Calculated properties

La_Hf defect at the head-to-tail 90° (011) domain wall in Pca21 Hf0.5Zr0.5O2, a twin that exchanges b and c, by the operation (a,c,b), cations ordered in planes that alternate along a, charge -1, defect at (0, 0, 0) of the non-polar parent's cell, one defect per 75 Å² of wall by r2SCAN+rVV10 -> shortest La bond length at the most stable site at the domain wall 2.23 Å, La Bader charge at the energetically favoured wall site 2.14 e, d_min(La) in the preferred domain 2.21 Å, q_Bader(La) in the preferred domain 2.14 e